DFT-LDA predicts that a (111) film of Ir3Rh (about 9 Å thick, with Zr for the outermost Rh) has a workfunction of 4.9 eV.

GGA-PBEsol predicts that orthorhombic O₄TaW (100) in #31 (4.1 Å thin film) has a workfunction of 3.2 eV.